First-principles data

[DFT-r2SCAN] CaPdZn (space group C2/m): number of electrons in occupied 4d states per Pd atom = 9.7, mean energy of the filled palladium 4d states measured from the Fermi level = -3.02 eV, number of electrons in occupied 3d states per Zn atom = 10, mean energy of the filled zinc 3d states measured from the Fermi level = -7.40 eV
[DFT-r2SCAN] SrCaAu2As2 (space group P-3m1): mean atomic volume = 24 Å^3/atom
[DFT-HSE06] MnAm6Ge2S14 (space group P3): calculated E_gap = 0.6 eV
[r²SCAN shifted to the HSE06 gap] cupric tungstate (space group P-1): real part of the refractive index at 589 nm with the electric field 30° off the a axis = 2.02, RI at 589 nm (36° from the c axis) = 2.20, principal refractive index at 589 nm (23° from b) = 2.39